Calculated properties

Task: estimate the rev-vdW-DF2 result for a sheet of Po3Bi2 (space group #166) (2 layers).
Answer: cleavage energy 0.42 J/m2

Task: estimate the optB88-vdW result for a sheet of tantalum(IV) selenide (space group #166) (2 layers).
Answer: cleavage energy 0.42 J/m2